Calculated properties

| formula | symmetry | system | method | remark | vacuum work function [eV] |
|---|---|---|---|---|---|
| LaRuNAs(100) slab | No. 129 | 8.1 Å film | MVS | - | 3.12 |
| MgSc4PdCu2(11-20) slab | No. 166 | 11.7 Å film | PBEsol | - | 3.66 |
| Mg2PdBi(110) slab | No. 123 | 7.0 Å film | r2SCAN+SOC | doubtful | 3.88 |
| Fe4Pt5Ni(110) slab | No. 123 | 7.6 Å film | HISS | - | 4.74 |